alpha-GaN, (V_N + Ca_Ga) complex, charge +1, spin 1/2, about Cs symmetry, nucleus: Ca with 3 N at 2.21 to 2.25 Å, part of the defect, 3.21 Å from the atom with the most spin
functional: PBEsol on HSE06 geometries
remark: the isotropic part lacks core polarization
isotropic ⁴³Ca hyperfine coupling a: -33.0 MHz
axial ⁴³Ca hyperfine coupling b (A∥ = a + 2b): -4.92 MHz

monoclinic HfO₂ (P2₁/c), (N_O + Ca_Hf) complex, charge -2, spin 1/2, on the O site with 4 Hf at a mean 2.20 Å, about C1 symmetry, nucleus: Ca with 6 O at 2.18 to 2.36 Å and 1 N at 2.48 Å, part of the defect, 2.48 Å from the atom with the most spin
functional: HSE06
remark: the isotropic part lacks core polarization
isotropic ⁴³Ca hyperfine coupling a: -7.57 MHz
axial ⁴³Ca hyperfine coupling b (A∥ = a + 2b): -2.66 MHz